Task: estimate the PBEsol result for the (100) surface of PtNiGe (Pmmn) (7.0 Å film).
Answer: work function φ 4.87 eV

Task: estimate the PBE result for the (100) facet of tetragonal W4BO (#119) (8.7 Å slab).
Answer: work function φ 4.52 eV

Q: What does PBE+D3(BJ) give for a freestanding sheet of monoclinic Mo2WNbS8 (#8) (1L)?
A: The work function φ is 5.85 eV.

Task: estimate the PBEsol result for the (111) facet of bcc indium metal (8.8 Å slab).
Answer: work function φ 3.91 eV
In the lab, In (tetragonal, In type, I4/mmm) shows a work function of 4.08 eV.